First-principles data

PBE+D3 run on TlGaTe2 (P-6m2) (remark: doubtful: it includes the strain energy of another functional's geometry) finished: formation energy per atom = -0.21 eV/atom